Compound & Symmetry & System & Functional & Result \\
\hline
SrGa2S4 & Cccm & interstitial H & the study of a defect in DD-RSH-CAM (on r²SCAN's structures) & defect acceptor level above the VBM (DD-RSH-CAM) 3.03 eV; depth of the deepest CTL from the closest band edge (DD-RSH-CAM functional) 1.72 eV; donor level below the conduction band minimum (DD-RSH-CAM) 1.72 eV \\
K$_2$SrBr$_3$Cl & #26 & vacant Br site (Va$_\text{Br}$) & the study of a defect in DD-RSH-CAM (on r²SCAN's structures) & defect acceptor level above the VBM (DD-RSH-CAM) 6.88 eV; depth of the deepest CTL from the closest band edge (DD-RSH-CAM functional) 1.67 eV; DD-RSH-CAM depth of the anion-vacancy donor level below the CBM 1.67 eV \\